DFT results

We ran RPBE on Cu₂MgCa₂ (space group C2/c, #15) (remark: +2.23 eV on another face) and found that its RPBE adsorption energy difference E_ads(H) − E_ads(S) is 1.88 eV.

We ran RPBE on Zn₄Rh₃Li (space group I4/mmm, #139) (remark: +1.77 eV and +0.89 eV on other faces) and found that its RPBE adsorption energy difference E_ads(H) − E_ads(S) is 0.65 eV.